formula	symmetry	system	method	remark	result	measured
Ti₁₁IrB₂₄(101̄1)	R3̄m	-	r2SCAN meta-GGA	-	surface energy γ 2.76 J m-2	-
Zr₄CN₃	R3̄m	compare: mixture	RPBE against the same mixture relaxed again	-	RPBE energy relative to the mixture of competing phases 11 meV per atom	-
MnFe3Co4	Im-3m	-	r2SCAN meta-GGA	-	specific surface energy of the easiest face in its most favourable termination 2.53 J m-2; work function Φ for the most stable facet and termination 4.79 eV	-
BaAg5	P6/mmm	(10-10) surface	r2SCAN meta-GGA	-	adsorption energy of intact N₂ (r²SCAN) -0.16 eV	-
Ca₂CdSb₂	Pnma	-	r2SCAN+rVV10	-	modulus of rigidity 26 GPa; E 63 GPa	-
AuZr₇O₁₆	P1	-	HSE06 hybrid DFT	-	calculated bandgap 1.82 eV	-
Gd₂NBr₂	P3̄m1	-	r2SCAN+rVV10	-	sliding energy barrier 1.10 meV/Å^2	-
Sr₂MnSn₂O₈(4 2 1̄)	C2/m	-	r2SCAN+U	-	surface energy γ 1.01 J m-2	-
Mn3Co4Ge	I4/mmm	(100) surface	RPBE	-	surface energy γ 1.98 J m-2	-
Nb₃Ni	Fm3̄m	-	r2SCAN+rVV10	-	crystal density 8.73 g/cm³; decomposition energy ΔEd (compound minus competing phases) 170 meV per atom; energy of cohesion 6.26 eV/atom; density of states at the Fermi energy 0.61 per eV per atom	-
Magnéli phase V₆O₁₁	-	-	r2SCAN+U	-	calculated bandgap 0.39 eV	-
Bi₁₅Zr₁₆AsO₅₆	R3̄m	-	HSE06 hybrid DFT	-	calculated bandgap 2.73 eV	-
stannite Cu₂HgSnSe₄	I4̄2m	-	HSE06 hybrid DFT	-	calculated bandgap 0.32 eV	band gap 0.17 eV (tetragonal)
Na₃₂Mn₇O₂₈(CO₄)	P1	-	r2SCAN+U	-	bulk modulus B0 59 GPa	-
La₂₀Ag₃CuS₃₂(1 1 0)	I4̄	-	r2SCAN meta-GGA	-	surface energy γ 0.57 J m-2	-
LiSmS₂	I4₁/amd	-	the Wannier-Mott model (on r2SCAN's masses and permittivity)	by the Wannier-Mott model; 4f levels left out	calculated binding energy of the exciton associated with the optical gap 0.09 eV	-
Y3NTe3	P21/c	-	r2SCAN meta-GGA	another defect is cheaper	minimum swap energy ΔE_swap over pairs of unlike atoms 5.63 eV	-
Sr4Ca11AgO16	I4/mmm	-	r2SCAN meta-GGA	-	crystal density 4.09 g/cm³; decomposition energy ΔEd (compound minus competing phases) 69 meV per atom; energy of cohesion 5.36 eV/atom	-
TaReSi	P-62m	(11-21) surface	r2SCAN meta-GGA	-	r2SCAN-calculated fluorine adsorption energy ΔE_F -1.857 eV	-
AgZnGaSe₃	C222₁	-	r2SCAN meta-GGA	-	r2SCAN electronic dielectric constant 7.35	-
Sr₂ZnReO₆	I4/m	-	r2SCAN meta-GGA	-	highest magnetic moment on any atom 0.44 μB; volume magnetization μ0M 0.09 T; absolute value of the spin polarization at EF 100 %; E(lowest non-FM order) − E(FM) 4 meV per magnetic atom	-
Ca₂Bi	I4/mmm	-	r2SCAN meta-GGA	-	modulus of rigidity 27 GPa; E 64 GPa	-
Pd₄CdSi₂(2 2 1)	P4₂/mnm	-	r2SCAN meta-GGA	perhaps lowered by a distortion	surface energy γ 1.25 J m-2	-
1T-platinum ditelluride	-	-	vdW-DF3-opt2	-	crystal density 9.98 g/cm³; decomposition energy ΔEd (compound minus competing phases) -74 meV per atom; density of states at the Fermi energy 0.46 per eV per atom	density 9.8 g/cm³ (CdI2 type, single crystal, slightly Pt-deficient, trace S, hydrostatic weighing)
RbInTe₂	I4/mcm	-	HSE06 hybrid DFT	-	calculated bandgap 1.94 eV	-
TcRhAl₂	Fm3̄m	V(Al)× center	r2SCAN meta-GGA	-	net moment change per monovacancy (ΔM_vac) 0.00 μB	-
BiAlTeO6	P312	-	GGA-PBEsol	-	bulk modulus B0 148 GPa	-
ScRhAl(0 1 0)	Pnma	-	r2SCAN meta-GGA	-	surface energy γ 1.72 J m-2	-
PtICl	P1̄	-	r2SCAN+rVV10	-	enthalpy of formation -0.35 eV/atom	-
BaSi4O9	P-6c2	-	r2SCAN meta-GGA	-	crystal density 3.80 g/cm³; decomposition energy ΔEd (compound minus competing phases) 10 meV per atom; energy of cohesion 6.38 eV/atom	-
Ba2PdAl	R3m	-	optB86b-vdW	-	magnetization M 0.00 Bohr magnetons per atom	-
CaNiIn₂(0 1 0)	Cmcm	-	RPBE	-	RPBE ΔE_ads(*H) 0.02 eV; RPBE Ead(OH) -1.37 eV; RPBE ΔΔE_ads (H − OH) 1.39 eV	-